V3Mo3Ge2 (space group R32) was studied in PBEsol, where its elastic constant C33 equals 388.7 GPa, its elastic constant C44 equals 136.1 GPa, its Poisson's ratio (Hill average) equals 0.270, its longitudinal speed of sound in a polycrystal equals 6.762 km/s, its transverse speed of sound in a polycrystal equals 3.797 km/s and its elastic Debye temperature equals 524.0 K. RhGe2 (space group I4/mcm, tetragonal) was studied in HSE06, where its calculated band gap equals 0.00 eV.